DFT results

| Compound | Symmetry | System | Method | Remark | Result |
|---|---|---|---|---|---|
| InBNP | R3m | S substituting for P, with 25% sulfur | PBE | - | theoretical energy of the lowest unoccupied state relative to the highest occupied state 0.000 eV |
| HfZrS4 | C2/m | - | MACE-MPA-0+D3(BJ) (machine-learned potential) | - | volume 21.8 A^3/atom |
| InBP2 | R3m | - | PBEsol | doubtful | DOS within ~0.2 eV of EF 0.072 states/eV per atom |
| MoGeSi | P21/m | - | PET-OMAD-S (machine-learned potential) | - | ΔEf -0.40 eV per atom |
| Fe5CoNi2 | Cmm2 | - | PBEsol | - | volume 10.8 A^3/atom |
| In4AlP5 | Imm2 | (100)-oriented surface, t_film = 6.2 Å | PBE | - | E_surf 0.67 J/m2 |
| Li2Ga2Te3Se | Fmm2 | - | r2SCAN+rVV10 | doubtful: it includes the strain energy of another functional's geometry | ΔE_mix vs. P-4m2 LiGaSe2 and P-4m2 LiGaTe2 7.660 meV/atom |
| Na2H6SnO6 | R-3 | nanosheet, 1-layer slab | PET-OMat-S+D3(BJ) (machine-learned potential) | - | cleavage energy Ecl 0.55 J/m2 |
| In8Se5S3 | Pm | neutral vacant S site (site 3 of 3), 32 atoms/cell | PBE+D3(BJ) | - | theoretical width of the largest electronic gap close to EF 0.469 eV; theoretical energy of the lowest unoccupied state relative to the highest occupied state 0.469 eV |
| Ga5As4Sb | Cm | P substituting for As (site 3 of 4), site fraction 1/12 | r²SCAN | doubtful: it includes the strain energy of another functional's geometry | ΔE_sub -0.06 eV |
| PdNiSi2 | Pmn21 | (100)-oriented surface, t_film = 5.1 Å | r²SCAN | - | work function φ 4.56 eV |
| InAlPAs | R3m | (11-20) surface, 8.1 Å film | PBE+rVV10L | - | electron affinity 4.06 eV |